Computed values

Task: estimate the r2SCAN+rVV10//rev-vdW-DF2 result for adsorbed Mo(C₆H₆)₂ on Mo(110) with preadsorbed O at 4.6 atoms/nm² (1.75 nm² cell) (remark: the same calculation in rev-vdW-DF2 missed its lab check on clean surfaces).
Answer: adsorption energy (negative values indicate binding) -2.12 eV and weakening of adsorption relative to the clean surface (positive if weaker) 0.15 eV